At the HSE06 ΔSCF on HSE06+D3(BJ) geometries level, a W atom (bonded to 5 Se at 2.49 to 2.54 Å and 1 W at 3.09 Å; 2.5 Å from the defect's centre; 3.1 Å into the monolayer WSe2 from the other interface) at a Se vacancy (charge -1; spin moment 1 μB; 1.6 Å into the monolayer WSe2 from the interface) in a stack of amorphous HfO2 on monolayer WSe2 (remark: atoms' shifts narrowly missed their lab check; one small model of the interface; the mean of any spin-split line) shows a W 4f CLS vs. the same atom with the defect absent of -0.73 eV.